First-principles data

Q: What does r²SCAN+rVV10 give for HfCl4 adsorbed on a full inhibitor layer of N,N-dimethylaniline (bound by PhNMe2 → C8H10N* + ½ H2; 2.0 per nm²) on bare W(110) (1.48 nm² cell) (remark: not checked against measurements)?
A: The adsorption energy for molecular (undissociated) adsorption, negative if favorable is -1.16 eV.

Q: What does rev-vdW-DF2//r²SCAN+rVV10 give for bis(tert-butylimido)bis(dimethylamido)molybdenum adsorbed on a full inhibitor layer of pyridine (bound by pyridine → C5H4N* + ½ H2; 4.5 per nm²), less one molecule per cell, on bare (100) face of TiN (slab cell with a surface area of 1.78 nm²) (remark: not checked against measurements)?
A: The adsorption energy for molecular (undissociated) adsorption, negative if favorable is -0.62 eV.

Q: What does rev-vdW-DF2//r²SCAN+rVV10 give for H2 adsorbed on a full inhibitor layer of butanoic acid (bound by nPrCOOH + NH2* → C4H7O2* + NH3; 4.3 per nm²) on non-crystalline Si₃N₄ with 4.3 surface NH₂ and 4.3 surface NH per square nanometer (slab cell with a surface area of 1.16 nm²) (remark: r2SCAN+rVV10 missed its lab check on layers' densities and losses; one patch of a glass that a learned potential made; the slab has a lower form)?
A: The adsorption energy for molecular (undissociated) adsorption, negative if favorable is -0.11 eV.

Task: estimate the HSE06-D3(BJ)//r²SCAN+rVV10 result for H2 adsorbed on Cu native-oxide surrogate, Cu₂O(100) with 5.6 bridging OH per square nanometer (slab cell with a surface area of 1.43 nm²) (remark: not checked against measurements).
Answer: adsorption energy for molecular (undissociated) adsorption, negative if favorable -0.10 eV

Q: What does r²SCAN+rVV10 give for Mo(CO)6 adsorbed on a full inhibitor layer of isopropanol (bound by iPrOH + OH* → C3H7O* + H2O; 3.6 per nm²) on amorphous Al2O3 with 7.2 OH per nm² (1.11 nm² cell) (remark: not checked against measurements; one patch of a glass that a learned potential made; the slab has a lower form)?
A: The adsorption energy for molecular (undissociated) adsorption, negative if favorable is -0.50 eV.

Task: estimate the ωB97M-V//r²SCAN+rVV10 result for bis(ethylcyclopentadienyl)ruthenium adsorbed on a full inhibitor layer of (dimethylamino)trimethylsilane (bound by SiMe3(NMe2) + H* → SiC3H9* + C2H7N; 3.9 per nm²) on amorphous Ta2O5 with 4.7 OH per nm² (1.27 nm² cell) (remark: not checked against measurements; crowded by its periodic images; one patch of a glass that a learned potential made; the slab has a lower form).
Answer: adsorption energy for molecular (undissociated) adsorption, negative if favorable -0.92 eV

Task: estimate the optB88-vdW//r²SCAN+rVV10 result for tetrakis(dimethylamido)hafnium adsorbed on a full inhibitor layer of methoxytrimethylsilane (bound by SiMe3(OMe) → SiC4H11O* + ½ H2; 2.5 per nm²), less one molecule per cell, on bare ruthenium(0001) (slab cell with a surface area of 1.57 nm²) (remark: not checked against measurements).
Answer: adsorption energy for molecular (undissociated) adsorption, negative if favorable -1.13 eV

Q: What does r²SCAN+rVV10 give for methylsilane adsorbed on hydrogen-terminated silicon (110) surface with one H atom on each topmost Si (slab cell with a surface area of 1.25 nm²) (remark: not checked against measurements)?
A: The adsorption energy for molecular (undissociated) adsorption, negative if favorable is -0.20 eV.

Q: What does optB88-vdW//r²SCAN+rVV10 give for MoO2Cl2 adsorbed on a full inhibitor layer of trimethoxy(propyl)silane (bound by Si(nPr)(OMe)3 → SiC6H15O3* + ½ H2; 1.8 per nm²), less one molecule per cell, on bare platinum(111) (slab cell with a surface area of 1.67 nm²) (remark: not checked against measurements)?
A: The adsorption energy for molecular (undissociated) adsorption, negative if favorable is -1.56 eV.

Task: estimate the r²SCAN+rVV10 result for NH3 adsorbed on bare molybdenum(110) (slab cell with a surface area of 1.12 nm²).
Answer: adsorption energy for molecular (undissociated) adsorption, negative if favorable -1.22 eV

Task: estimate the rev-vdW-DF2//r²SCAN+rVV10 result for (cyclopentadienyl)tris(dimethylamido)hafnium adsorbed on a full inhibitor layer of acetic acid (bound by AcOH → C2H3O2* + ½ H2; 6.7 per nm²), less one molecule per cell, on bare copper(111) (slab cell with a surface area of 1.48 nm²) (remark: not checked against measurements).
Answer: adsorption energy for molecular (undissociated) adsorption, negative if favorable -0.49 eV

Task: estimate the optB88-vdW//r²SCAN+rVV10 result for tetrakis(dimethylamido)titanium adsorbed on a full inhibitor layer of bis(dimethylamino)dimethylsilane (bound by SiMe2(NMe2)2 + H* → SiC4H12N* + C2H7N; 2.1 per nm²), less one molecule per cell, on amorphous SiO₂ surface with an OH density of 4.1 nm⁻² (slab cell with a surface area of 1.45 nm²) (remark: not checked against measurements; one patch of a glass that a learned potential made; the reference layer relaxed to a lower form; the slab has a lower form).
Answer: adsorption energy for molecular (undissociated) adsorption, negative if favorable -1.03 eV

Task: estimate the r²SCAN+rVV10 result for H2 adsorbed on bare (110) face of NiAl (slab cell with a surface area of 0.92 nm²) (remark: not checked against measurements).
Answer: adsorption energy for molecular (undissociated) adsorption, negative if favorable -0.08 eV

Task: estimate the rev-vdW-DF2//r²SCAN+rVV10 result for tricarbonyl(trimethylenemethane)ruthenium adsorbed on a full inhibitor layer of acetylacetone (enol) (bound by Hacac + OH* → C5H7O2* + H2O; 3.0 per nm²) on hydroxylated monoclinic ZrO2(-111), with 4.5 bridging OH per nm² (1.33 nm² cell) (remark: not checked against measurements).
Answer: adsorption energy for molecular (undissociated) adsorption, negative if favorable -0.42 eV

Q: What does HSE06-D3(BJ)//r²SCAN+rVV10 give for tetrakis(dimethylamido)hafnium adsorbed on a full inhibitor layer of acetic acid (bound by AcOH + OH* → C2H3O2* + H2O; 3.4 per nm²) on amorphous WO3 with 4.1 OH per nm² (a model of tungsten's native oxide) (1.46 nm² cell) (remark: not checked against measurements; its electronic state is in doubt; may be too low, as electrons probably enter the slab's coarsely sampled conduction band; one patch of a glass that a learned potential made)?
A: The adsorption energy for molecular (undissociated) adsorption, negative if favorable is -1.32 eV.

Q: What does rev-vdW-DF2//r²SCAN+rVV10 give for tricarbonyl(cycloheptatriene)molybdenum adsorbed on bare TiSi₂ (C54) (001) (slab cell with a surface area of 1.57 nm²) (remark: not checked against measurements; a lower, reacted state exists; includes a rearrangement of the surface; the adsorbed molecule has a nearly broken bond; the slab has a lower form)?
A: The adsorption energy for molecular (undissociated) adsorption, negative if favorable is -2.98 eV.